First-principles data

- free-standing Hf$_{0.5}$Zr$_{0.5}$O$_2$ slab (parent phase: non-polar orthorhombic Pbcn, orientation: (010), cation layers: 6), hkl relative to a 4.9 Å × 5.7 Å × 5.2 Å cell, alternating Hf and Zr cation planes, unpassivated: PBEsol on r2SCAN+rVV10 geometries (remark: not checked against measurements; it may have no barrier to the lower form; only metastable) surface energy (mean of both faces) 1.3 J/m², energy relative to the bulk monoclinic (P21/c) phase 501.1 meV per cation, magnitude of the difference between its faces' vacuum levels 0.30 eV